Sr₅Mg₆Hg₄P₁₀ (C2/m, #12) / r²SCAN / m_h* along the heaviest direction: 0.99 mₑ / energy separation between the highest and second-highest valence bands at the VBM k-point: 0.01 eV / minimum energy separation to the next conduction band for states near the CBM: 0.06 eV / minimum VB1–VB2 splitting over states near the VBM: 0.00 eV / splitting between the spin-up and spin-down conduction band minima: 0.00 eV / energy separation between the VBM and the opposite-spin valence band edge: 0.00 eV